Task: estimate the HSE06 result for the point defect Mg_Ga^0 (9-fold site) in Mg2Ga5 [I4/mmm] (simulation box of 28 atoms).
Answer: density of states within about 0.4 eV of the Fermi level 0.224 states/eV per atom

Q: What does MACE-MPA-0 (machine-learned potential) give for N substituting for C (site 2 of 7) in TiHf5NbC7 [Cm] (1 in 21)?
A: The substitution energy is -2.03 eV.

Q: What does BEEF-vdW give for a neutral F vacancy (site 2 of 2) in a sheet of ReOF2 (32-atom cell, from the pure elements) (remark: doubtful: it includes the strain energy of another functional's geometry)?
A: The defect formation energy is 3.42 eV.

Q: What does r2SCAN+SOC give for the point defect C_N (next to 3 Mo and 3 V) in TiVMo2N4 [P-6m2] (substituted fraction x = 1/16)?
A: The substitution energy is 1.42 eV.

Task: estimate the LDA+SOC result for Ni3Se4O10Cl2 [C2/m] (remark: not the ground state).
Answer: computed gap between filled and empty levels 0.664 eV

Task: estimate the r²SCAN result for the point defect In_Ag (6-fold site) in BaAg2Bi2 [P-1] (substituted fraction x = 1/12).
Answer: lattice constant a 4.940 Å, lattice constant b 4.984 Å, lattice constant c 12.08 Å, mean distance from the doped site to its 6 nearest neighbours 3.079 Å and change in volume per atom 1.068 %

Q: What does HSE06 give for the (100) face of CsNaHgTe2 [I-4m2] (9.5 Å thick)?
A: The computed smallest direct gap is 1.431 eV.

Task: estimate the PBEsol result for Ba2CrF6 [Cmce].
Answer: volume 15.5 Å³ per atom

Q: What does WC give for LiBa2CuP2 [P-6m2]?
A: The computed band gap is 0.33 eV.

Task: estimate the PBEsol result for the (10-10) face of ZrRh3Zn2 [P-3m1] (7.5 Å thick).
Answer: surface energy 2.21 J/m²

Task: estimate the PET-OMat-S (machine-learned potential) result for SrZnIn2Sn [I4mm].
Answer: volume 27.6 Å³ per atom

Q: What does r2SCAN+SOC give for the (010) face of Zr2Mo3Ge4 [P21/c] (10.2 Å thick)?
A: The work function is 3.73 eV.